Computed values

Ru monomer on W(110) with a quarter of the first-layer atoms replaced by Ge | r2SCAN+rVV10 (remark: this method missed its lab check on metal adatoms; the added element's arrangement is assumed) | energy change on adsorbing an isolated atom on the surface (negative if bound): -5.798 eV
single Ir adatom on the Ir_0.75Pb_0.25 surface alloy on Ir(111) (alloyed in the top layer only) | RPBE (remark: the same calculation in r2SCAN+rVV10 missed its lab check on metal adatoms; the adatom is metastable, as it's lower once it enters or rearranges the surface; the added element's arrangement is assumed) | energy change on adsorbing an isolated atom on the surface (negative if bound): -4.717 eV
Ti/Cu(110) (single adatom) | r2SCAN+rVV10 (remark: this method missed its lab check on metal adatoms; the adatom is metastable, as it's lower once it enters or rearranges the surface) | energy change on adsorbing an isolated atom on the surface (negative if bound): -3.981 eV
a single Co adatom on Co(0001) with In in a quarter of its top layer | r2SCAN+rVV10 (remark: this method missed its lab check on metal adatoms; the adatom is metastable, as it's lower once it enters or rearranges the surface; the added element's arrangement is assumed) | energy change on adsorbing an isolated atom on the surface (negative if bound): -3.869 eV
isolated Al adatom on Cl-terminated Si(100)-(2×1) (one Cl per dimer atom) | r2SCAN+rVV10 (remark: this method missed its lab check on metal adatoms; a lower site between the capping atoms may have been missed; may depend on the cell and k-mesh) | energy change on adsorbing an isolated atom on the surface (negative if bound): -1.709 eV
Ru monomer on Mo(110) with a quarter of the first-layer atoms replaced by Ag | RPBE (remark: the same calculation in r2SCAN+rVV10 missed its lab check on metal adatoms; the adatom is metastable, as it's lower once it enters or rearranges the surface; the added element's arrangement is assumed) | energy change on adsorbing an isolated atom on the surface (negative if bound): -5.706 eV
Cu/Ru(10-10) (single adatom) | RPBE (remark: the same calculation in r2SCAN+rVV10 missed its lab check on metal adatoms; the program warned about an electronic state; the slab's magnetism may be an artefact) | energy change on adsorbing an isolated atom on the surface (negative if bound): -3.049 eV
single Co atom adsorbed on the pristine β-Mo2N(001) surface | rev-vdW-DF2 (remark: the same calculation in r2SCAN+rVV10 missed its lab check on metal adatoms) | energy change on adsorbing an isolated atom on the surface (negative if bound): -4.128 eV